Computed values

PBEsol predicts that a neutral Sc vacancy (next to 6 Hf and 6 Sc) in Sc7Hf2 [P-31m] (27-atom cell, Sc-rich) has an E_f of 2.2 eV. HSE06 gives a V_{Zn}⁰ center (4-fold site) in tetragonal Sr2Pt4Zn3Al [P-4m2, #115] (pure-element reservoirs, 40-atom supercell) (remark: doubtful: it includes the strain energy of another functional's geometry) an E_f of 1.4 eV. SOGGA predicts that a Cu_{i}⁰ center in monoclinic SrCuCrS3 [P2_1/m, #11] (pure-element reservoirs, 24-atom supercell) (remark: doubtful: it includes the strain energy of another functional's geometry) has an E_f of 1.4 eV. r2SCAN gives a neutral N vacancy in Sr3ZnN [Pm-3m] (35-atom cell, from the pure elements) an E_f of 1.4 eV. HSE06 gives a P_{Rh}⁰ center in tetragonal CaRhCoP2 [I-4m2, #119] (pure-element reservoirs, 25-atom supercell) (remark: doubtful: it includes the strain energy of another functional's geometry) an E_f of 3.5 eV. MACE-MPA-0 (machine-learned potential) gives a V_{Si}⁰ center (site 5 of 5) in rhombohedral Ge4Si7C [R3, #146] (pure-element reservoirs, 24-atom supercell) an E_f of 1.4 eV. HSE06 gives a neutral O vacancy (site 2 of 5) in Y3WO7 [C2221] (44-atom cell, from the pure elements) (remark: doubtful: it includes the strain energy of another functional's geometry) an E_f of 1.8 eV. HSE06 gives a Ga_{In}⁰ center (site 1 of 3) in triclinic In3Ga4As7 [P1, #1] (pure-element reservoirs, 28-atom supercell) (remark: doubtful: it includes the strain energy of another functional's geometry) an E_f of -0.2 eV. PBEsol predicts that a Si_{Mn}⁰ center (site 1 of 3) in orthorhombic Mn5Co6Si [Immm, #71] (pure-element reservoirs, 24-atom supercell) has an E_f of -1.5 eV. AM05 predicts that a V_{Au}⁰ center in tetragonal PtAuAl4 [P4/mmm, #123] (pure-element reservoirs, 24-atom supercell) (remark: doubtful: it includes the strain energy of another functional's geometry) has an E_f of 2.8 eV. vdW-DF-cx gives a V_{Al}⁰ center (6-fold site) in monoclinic SrLa2Ag2Al7 [C2/m, #12] (pure-element reservoirs, 36-atom supercell) (remark: doubtful: it includes the strain energy of another functional's geometry) an E_f of 2.2 eV. r2SCAN+rVV10+SOC gives a Hg_{Mg}⁰ center in tetragonal MgHgSe2 [I-42d, #122] (pure-element reservoirs, 32-atom supercell) (remark: doubtful: it includes the strain energy of another functional's geometry) an E_f of 2.4 eV.